DFT results

InGaZnO4 (amorphous, quench rate = 3 K/ps), In atom (bonded to 5 O; 3.48 Å from the defect) at interstitial H (charge -1; as H on metal; nearest metals Ga at 1.7 Å, Zn at 1.9 Å, Ga at 2.4 Å, Ga at 2.6 Å and Ga at 3.2 Å) by HSE06 on r2SCAN geometries (remark: such values missed their lab check, which had only other elements; a learned potential made the glass; usually not the lowest form at this charge) -> quadrupole coupling C_Q of ¹¹⁵In 180 MHz
RuCp2 adsorbed on amorphous SiO2 with 4.1 Si-CH3 per nm², coverage 0.69 per nm², intact by RPBE-D3//r2SCAN+rVV10 (remark: not checked against measurements; one small patch, and a learned potential made the glass) -> adsorption energy (negative if bound) -0.53 eV